1. Zr2TiO6 in P4_2/mnm: PBEsol E_f -3.32 eV/atom
2. BeTlCl3 in C2/m: PBEsol E_f -1.31 eV/atom
3. Fe5Pt4 in I4/mmm: PBEsol E_f -0.12 eV/atom
4. In8Bi3P5 in C2: BLYP (remark: doubtful: it includes the strain energy of another functional's geometry) E_f -0.05 eV/atom
5. TaNbPd10Ag4 in Cmmm: PBEsol E_f -0.30 eV/atom
6. Ca4MgS5 in Immm: HSE06 (remark: doubtful: it includes the strain energy of another functional's geometry) E_f -2.12 eV/atom
7. SrLa2Cu3Ag3 in P-62m: HSE06 (remark: doubtful: it includes the strain energy of another functional's geometry) E_f -0.19 eV/atom
8. Ag3VTe4 in P-43m: r2SCAN E_f -0.20 eV/atom
9. ZnInAsTe in R3m: PET-OMat-S (machine-learned potential) E_f -0.35 eV/atom
10. ZrNiSi in I4/mmm: BEEF-vdW (remark: doubtful: it includes the strain energy of another functional's geometry) E_f -0.82 eV/atom
11. Fr4K2ICl5 in P-3m1: TPSS (remark: doubtful: it includes the strain energy of another functional's geometry) E_f -1.89 eV/atom
12. RaCa2As2 in P-3m1: r²SCAN+SOC (remark: doubtful: it includes the strain energy of another functional's geometry) E_f -1.37 eV/atom
13. Pb2CdI6 in P-31m: LDA (remark: doubtful: it includes the strain energy of another functional's geometry) E_f -0.91 eV/atom
14. tin(IV) sulfide in Fd-3m: r2SCAN E_f -0.50 eV/atom; vs observed: SnS2 (berndtite, P-3m1): formation enthalpy -40 kcal/mol
15. Cu2ZnSiS3Te in Cm: PBEsol E_f -0.44 eV/atom
16. Zr2Cu3Ga in Fmmm: PBEsol E_f -0.31 eV/atom